Calculated properties

[SevenNet-l3i5 (machine-learned potential)] SrY2F8 in P4/mmm: lowest zone-center optical phonon frequency (negative if imaginary) = 69.30 cm-1
[MACE-MPA-0 (machine-learned potential)] Mg2SnZnO4 in P2/m: lowest zone-center optical phonon frequency (negative if imaginary) = -66.19 cm-1
[EAM (force field)] Pt-Pd-Al compound PtPd2Al in Fmmm (remark: doubtful): lowest zone-center optical phonon frequency (negative if imaginary) = 66.26 cm-1
[SevenNet-0 (machine-learned potential)] BeCaSbH in P3m1: lowest zone-center optical phonon frequency (negative if imaginary) = 115.5 cm-1
[vdW-DF3-opt1] BaPbI (barium lead iodide) in R-3m: lowest zone-center optical phonon frequency (negative if imaginary) = 38.19 cm-1
[PET-MAD-S 1.6 (machine-learned potential)] ordered BeGeP1.5As0.5 in C2: lowest zone-center optical phonon frequency (negative if imaginary) = 130.2 cm-1
[MACE-MPA-0 (machine-learned potential)] Sr2MgAl3 in Cm: lowest zone-center optical phonon frequency (negative if imaginary) = 80.18 cm-1
[PBEsol] GaAl3As4 in R3m: lowest zone-center optical phonon frequency (negative if imaginary) = 53.99 cm-1
[r²SCAN+D3(BJ)] C14H8N2 in P2_1, at 1.5 GPa (remark: doubtful: this method may have relaxed the cell to another structure than the given one): lowest zone-center optical phonon frequency (negative if imaginary) = 38.28 cm-1
[PBEsol] PtO2F in C222_1: lowest zone-center optical phonon frequency (negative if imaginary) = 77.16 cm-1
[PBEsol] MnSi2 (manganese disilicide) in Fm-3m: lowest zone-center optical phonon frequency (negative if imaginary) = 288.1 cm-1
[MACE-MPA-0 (machine-learned potential)] ZnCu2SiO4 in C2/m: lowest zone-center optical phonon frequency (negative if imaginary) = 100.6 cm-1
[MACE-MPA-0 (machine-learned potential)] FePt2Mn6 in C2/m (remark: not the ground state): lowest zone-center optical phonon frequency (negative if imaginary) = 83.26 cm-1
[GAM] BaSnCl4 (barium tin chloride) in P4/mmm: lowest zone-center optical phonon frequency (negative if imaginary) = -66.56 cm-1, average ε∞ = 3.631, direction-averaged n(0) = 1.905, birefringence Δn (ne − no) = -0.056
[SevenNet-l3i5 (machine-learned potential)] Mn2CoSi (manganese cobalt silicide) in I4/mmm: lowest zone-center optical phonon frequency (negative if imaginary) = 158.3 cm-1
[PET-MAD-S 1.6 (machine-learned potential)] ordered In0.5Al0.5P0.5Sb0.5 in P-4m2: lowest zone-center optical phonon frequency (negative if imaginary) = 44.61 cm-1
[r²SCAN+D3(BJ)] C12H14Ru in P2_12_12_1, at 3 GPa: lowest zone-center optical phonon frequency (negative if imaginary) = 47.93 cm-1
[rev-vdW-DF2] β-InSe in P63/mmc, +1% biaxial strain in the (0001) plane: lowest zone-center optical phonon frequency (negative if imaginary) = 14.74 cm-1
[SevenNet-l3i5 (machine-learned potential)] Mg-Ag-Al compound MgAg6Al in P4/mmm: lowest zone-center optical phonon frequency (negative if imaginary) = 41.54 cm-1
[PET-OMAD-S (machine-learned potential)] AuSb2 in Fm-3m, on the lattice of AuAl2: lowest zone-center optical phonon frequency (negative if imaginary) = 198.6 cm-1
[PBEsol] CrAg3 in Pm-3m: lowest zone-center optical phonon frequency (negative if imaginary) = 116.5 cm-1
[PBEsol] TaO2 (tantalum(IV) oxide) in I4_1/a: lowest zone-center optical phonon frequency (negative if imaginary) = 48.43 cm-1
[PET-OMat-S (machine-learned potential)] InGa2Ag3SeS5 in P1: lowest zone-center optical phonon frequency (negative if imaginary) = 27.00 cm-1
[MACE-MPA-0 (machine-learned potential)] Ge6SnS3Se4 in Cm: lowest zone-center optical phonon frequency (negative if imaginary) = 55.01 cm-1